First-principles data

When tetragonal Cs2 F5 Mo1 O1 (I4mm, No. 107) is calculated with DFT-r2SCAN, the formation energy is -2.9 eV/atom. When rhombohedral Ba1 Cu2 Mg1 (R3m, No. 160) is calculated with SOGGA (remark: doubtful: it includes the strain energy of another functional's geometry), the formation energy is 0.1 eV/atom. When Fr2K2OBrCl (I4mm) is calculated with DFT-r2SCAN, the formation energy is -1.7 eV/atom. When InGaB2N4 (I-42m) is calculated with DFT-r2SCAN, the formation energy is -0.3 eV/atom. We ran vdW-DF2 on orthorhombic Cu1 P3 Si2 (Imm2, No. 44) and found that its formation energy is -0.2 eV/atom. When Ba2HfPdO6 (Fm-3m) is calculated with r²SCAN+rVV10 (remark: doubtful: it includes the strain energy of another functional's geometry), the formation energy is -2.8 eV/atom. When orthorhombic Co1 Ru1 Y2 Zn1 (Imm2, No. 44) is calculated with TM (remark: doubtful: it includes the strain energy of another functional's geometry), the formation energy is -0.2 eV/atom. When orthorhombic B4 In1 Sb5 (Imm2, No. 44) is calculated with DFT-HSE06, the formation energy is 0.4 eV/atom. When In2S3 (R-3m) is calculated with SCAN (remark: doubtful: it includes the strain energy of another functional's geometry), the formation energy is -0.7 eV/atom. When In2S3 (I41/amd) is measured, the formation enthalpy is -355.8 kJ/mol, or -0.7375 eV/atom (298 K). We ran DFT-HSE06 on orthorhombic ordered W₁.₅Mo₀.₅Ru (Cmmm, No. 65) (remark: doubtful: it includes the strain energy of another functional's geometry) and found that its formation energy is 0.2 eV/atom. We ran TPSS on cubic Ag1 Cu2 Ru1 (F-43m, No. 216) and found that its formation energy is 0.5 eV/atom. We ran PBEsol+SOC on tetragonal Ba2 F2 Ge1 Te2 (P-4m2, No. 115) and found that its formation energy is -2.1 eV/atom. We ran DFT-r2SCAN on monoclinic ordered MoS₁.₇₅Se₀.₂₅ (Cm, No. 8) (remark: doubtful: it includes the strain energy of another functional's geometry) and found that its formation energy is -1.0 eV/atom. When rhombohedral As1 Br1 Ca1 Sr1 (R3m, No. 160) is calculated with DFT-HSE06 (remark: doubtful: it includes the strain energy of another functional's geometry), the formation energy is -1.7 eV/atom. We ran DFT-r2SCAN on CdIn2S2Se2 (C2) and found that its formation energy is -0.8 eV/atom. We ran DFT-HSE06 on tetragonal Ba1 N1 O2 Ta1 (P4mm, No. 99) and found that its formation energy is -2.5 eV/atom. When rocksalt strontium oxide is calculated with SevenNet-l3i5 (machine-learned potential) (remark: doubtful: it includes the strain energy of another functional's geometry), the formation energy is -2.7 eV/atom. As measured, it has a formation enthalpy of -591.1 kJ/mol. We ran SevenNet-l3i5 (machine-learned potential) on hexagonal Cu1 Ga2 Pt1 Ti2 (P-6m2, No. 187) and found that its formation energy is -0.6 eV/atom. We ran rMS-RPBEl on tetragonal O2 Sb2 Te1 (I4/mmm, No. 139) and found that its formation energy is -0.6 eV/atom. We ran PET-OMat-S (machine-learned potential) on HfTi5C6 (P-3m1) and found that its formation energy is -0.9 eV/atom. We ran optB88-vdW on monoclinic ordered HgSe₀.₇₅Te₀.₂₅ (Cm, No. 8) and found that its formation energy is -0.1 eV/atom. When monoclinic Hf2 S2 Se6 Sn1 Zr1 (C2, No. 5) is calculated with rVV10, the formation energy is -1.1 eV/atom. When hexagonal Ga2 Pt1 Rh1 Ti2 (P-6m2, No. 187) is calculated with DFT-HSE06 (remark: doubtful: it includes the strain energy of another functional's geometry), the formation energy is -0.9 eV/atom. We ran AM05 on orthorhombic Ag2 Cu2 Y1 Zn2 (Imm2, No. 44) (remark: doubtful: it includes the strain energy of another functional's geometry) and found that its formation energy is -0.2 eV/atom. We ran PBEsol+D3(BJ)+SOC on In2Al2PSbAs2 (Pm) and found that its formation energy is -0.2 eV/atom. When tetragonal yttrium niobate is calculated with DFT-PBEsol, the formation energy is -3.2 eV/atom. When cubic Al1 Hf1 Ir1 Sr1 (F-43m, No. 216) is calculated with DFT-r2SCAN, the formation energy is -0.2 eV/atom. We ran PET-OMat-S+D3(BJ) (machine-learned potential) on triclinic Al2 Cd1 Se1 Te3 (P1, No. 1) and found that its formation energy is -0.5 eV/atom. We ran revTPSS on cubic Ba2 H6 Ru1 (Fm-3m, No. 225) and found that its formation energy is -0.6 eV/atom. We ran DFT-PBEsol on In2GaAs3 (Cmc21) and found that its formation energy is -0.2 eV/atom. We ran r²SCAN+rVV10 on monoclinic Hg1 Pb3 Sn2 Te6 (C2/m, No. 12) (remark: doubtful: it includes the strain energy of another functional's geometry) and found that its formation energy is -0.3 eV/atom. We ran DFT-PBEsol on tetragonal Ga1 Pd5 Zr1 (P4/mmm, No. 123) and found that its formation energy is -0.7 eV/atom.